First-principles data

1. RbNaTiO3 in C2/c: DFT (r2SCAN) magnitude of C_Q(Na) 2.10 MHz, highest ν_NQR(Na) 1.05 MHz, EFG V_zz (Ti) -1.92 ×10²¹ V/m², titanium electric field gradient (EFG) asymmetry parameter 0.75, magnitude of C_Q(Ti) 11.5 MHz, highest ν_NQR(Ti) 2.31 MHz
2. Bi2TeSeBr2 in P3m1: r²SCAN shifted to the HSE06 gap+SOC calculated absorption edge offset above E_g 0.02 eV, direct absorption onset at α = 10 μm⁻¹ 1.63 eV, direct contribution to the absorption coefficient at 589 nm 17 per μm, ideal solar conversion efficiency of a 0.5 micron thick PV cell without phonon-assisted absorption 20.7 %
3. CeIrH3 in Cmcm: DFT (r2SCAN) Im ε_inter at ħω = 0.5 eV 13, Im ε_inter at ħω = 0.75 eV 15, Im ε_inter at ħω = 1 eV 12, Im ε_inter at ħω = 1.25 eV 7.1, Im ε_inter at ħω = 1.5 eV 6.4, Im ε_inter at ħω = 2 eV 9.7
4. Fr4P2S6 in C2/m: r²SCAN+rVV10 nearest-neighbour bond length d(P–S) 2.03 angstrom, nearest-neighbour bond length d(Fr–S) 3.51 angstrom
5. YZr3N4 in Cmmm: DFT (r2SCAN) DOS(E_F) 0.29 per eV per atom
6. YTaPd6 in P4/mmm: DFT (r2SCAN) real part of the relative permittivity at 633 nm 22, imaginary part of the dielectric function at 633 nm 37
7. Fr2PbPoSe in P21/m: r²SCAN+rVV10 energy above the convex hull 10 meV/atom, ρ 6.14 g cm⁻³, formation energy per atom including spin-orbit coupling -0.868 eV per atom
8. Rb8OBr3Cl3 in R-3m: r²SCAN+rVV10 CBM effective mass 0.53 m_0